PBEsol predicts that YSc2InN4 in Cccm has an electron band mass of 0.27 mₑ.